According to B3LYP-D4/C-PCM, the fifth transition state in the aqueous oxidation of the Ge-Sn bond of GeF3-SnH3 (a cluster model of GeSn) by HO2⁻ (3 further explicit waters, etchant at 1 mol/L, multistep oxidation; at this point: Ge-O forms, O-O breaks and H transfer) has a distance between the central Ge and the leaving Sn of 3.384 Å, an absolute value of the imaginary frequency of 460 cm^-1, a length of the forming Ge–O bond of 2.078 Å and an angle of the bond being formed to the leaving-group bond of 36 degrees.